Calculated properties

Compound & Symmetry & Method & net spin moment [μB/atom] \\
\hline
tetragonal AgInSiTe4 & I-4 & r²SCAN+rVV10 & 0.00 \\